Computed values

When a slab model of the orthorhombic Pca21 Hf<sub>0.5</sub>Zr<sub>0.5</sub>O<sub>2</sub> (111) surface (free-standing, 3 cation layers) (polar axis c, Hf and Zr in alternate planes, with 4 H2O taken up on each face and 1 × (H⁺ taken off on the positive face and H⁺ added on the negative face) per 45 Å² cell) is calculated with LDA on r²SCAN+rVV10 geometries (remark: not checked against measurements; some molecules are loosely bound and turn easily; sensitive to the arrangement of H), the vacuum level at the polarization's positive face minus that at its negative face is 0.81 eV.

When a slab model of the orthorhombic Pca21 ZrO<sub>2</sub> (011) surface (free-standing, 8 cation layers) (polar axis c, with 3 H2O taken up on each face per 38 Å² cell) is calculated with r²SCAN on r²SCAN+rVV10 geometries (remark: not checked against measurements; sensitive to the arrangement of H), the vacuum level at the polarization's positive face minus that at its negative face is -2.05 eV.

When a slab model of the orthorhombic Pca21 HfO<sub>2</sub> (001) surface (free-standing, 6 cation layers) (polar axis c, with 1 × (O replaced by NH) on each face per 26 Å² cell, faces named by its polarization as cut) is calculated with r²SCAN+rVV10 (remark: not checked against measurements; the film left that phase as it relaxed, and what it became depends on the search; sensitive to the arrangement of H), the vacuum level at the polarization's positive face minus that at its negative face is 0.00 eV.

We ran HSE06 on r²SCAN+rVV10 geometries on a (0001) slab in vacuum with 6 cation layers cleaved from bulk wurtzite AlN (space group P6_3mc) (2×2 cell, with 2 × (F⁻ added on the positive face and H⁺ added on the negative face) per 33 Å² cell) (remark: not checked against measurements; sensitive to the arrangement of H) and found that its vacuum level at the polarization's positive face minus that at its negative face is 0.50 eV.